Simulation summary

compound  symmetry  system  method  result
MgZrSb2  P-3m1  (10-10) surface, 14.1 Å film  PBEsol  DOS within ~0.2 eV of EF 0.357 states/eV per atom
HfNi6Ge6  P6/mmm  (10-11)-oriented surface, 11.4 Å film  HSE06  DOS within ~0.2 eV of EF 0.397 states/eV per atom
Ir3Co  I4/mmm  -  HSE06  DOS within ~0.2 eV of EF 0.545 states/eV per atom; DOS spin polarization near EF -21.44 %; maximum local spin moment 2.332 μ_B
Hf6In5Sb  Cmmm  (010)-oriented surface, 6.6 Å film  AM05  DOS within ~0.2 eV of EF 0.895 states/eV per atom
Sc5PdNi4  P4/mmm  -  r2SCAN  DOS within ~0.2 eV of EF 0.644 states/eV per atom
Mg3YSc3  P63/m  (0001)-oriented surface, 10.5 Å film  LDA  DOS within ~0.2 eV of EF 1.796 states/eV per atom
ErFe2Si2  I4/mmm  -  HSE06  DOS within ~0.2 eV of EF 0.216 states/eV per atom; DOS spin polarization near EF -0.24 %; maximum local spin moment 2.986 μ_B
Ni2AgIn2  -  slab model of the (0001) surface, about 10 Å thick (on the ordered crystal's own axes), with Bi for the outermost In  optPBE-vdW  DOS within ~0.2 eV of EF 0.525 states/eV per atom
Hf3TiIn  Cmcm  (010)-oriented surface, 11.3 Å film  PBEsol  DOS within ~0.2 eV of EF 1.178 states/eV per atom
TaNbWMo3  P21/m  (001)-oriented surface, 8.5 Å film  PBEsol  DOS within ~0.2 eV of EF 0.934 states/eV per atom
HfNb6Mo2  -  slab model of the (001) surface, about 9 Å thick (on the ordered crystal's own axes), with V for the outermost Nb  PBEsol+SOC  DOS within ~0.2 eV of EF 1.210 states/eV per atom
TiIrO4  -  slab model of the (110) surface, about 9 Å thick ({100} on the underlying tetragonal axes), with Se for the outermost O  rev-vdW-DF2  DOS within ~0.2 eV of EF 0.490 states/eV per atom
BaAu2InBi  I-4m2  (100)-oriented surface, 9.4 Å film  PBEsol  DOS within ~0.2 eV of EF 0.493 states/eV per atom
TiMoSn  I4/mmm  (110)-oriented surface, 8.9 Å film  HSE06  DOS within ~0.2 eV of EF 0.666 states/eV per atom
ScIn2Se4  R-3m  -  LDA  DOS within ~0.2 eV of EF 0.507 states/eV per atom
Mg3Pt2PdGa3  P-62m  -  r2SCAN  DOS within ~0.2 eV of EF 0.358 states/eV per atom
LuAu3  Pmmn  -  HSE06  DOS within ~0.2 eV of EF 0.295 states/eV per atom
Ca3MgAg2  P4/mmm  -  PBEsol  DOS within ~0.2 eV of EF 0.815 states/eV per atom; VRH shear modulus G 16.51 GPa; Young's modulus E in the Hill approximation 42.62 GPa; elastic stiffness constant C11 56.55 GPa; elastic stiffness constant C12 22.93 GPa; elastic stiffness constant C13 26.83 GPa
TaNb4CN4  I4mm  -  HSEsol  DOS within ~0.2 eV of EF 0.325 states/eV per atom
Nb3Ge2  P4/mbm  (100)-oriented surface, 6.8 Å film  HSE06  DOS within ~0.2 eV of EF 0.731 states/eV per atom
kotulskite (PdTe)  P63/mmc  (10-10)-oriented surface, 3.6 Å film  SCAN+rVV10  DOS within ~0.2 eV of EF 0.585 states/eV per atom
Sr3Au4Al2  C2/m  (010) surface, 9.1 Å film  LDA  DOS within ~0.2 eV of EF 0.472 states/eV per atom
PtCu2Al2  P3m1  (11-20)-oriented surface, 6.1 Å film  r2SCAN+SOC  DOS within ~0.2 eV of EF 0.378 states/eV per atom
SrNi2Ge  R-3m  -  HSE06  DOS within ~0.2 eV of EF 0.453 states/eV per atom; mean Fermi speed 6.626 10⁵ m/s